DFT results

With HSE06 hybrid DFT, we obtain for a Si dangling bond (backed by two O and one Si) with added SH near the interface of SiO2 on Si(110) (in the amorphous SiO2, 1.4 Å away from interface 1) (remark: one site in one model; the site was built around H, so may be tight; a lower structure may be missing; not checked against measurements) a passivation reaction energy (negative if exothermic) exchanging atoms with orthorhombic S8 and H2 molecules (Fermi level at mid-gap of Si) of -1.57 eV and a ΔE_rxn for passivation (H2S in, 1/2 H2 out, EF at Si midgap, neg. = exothermic) of -1.15 eV.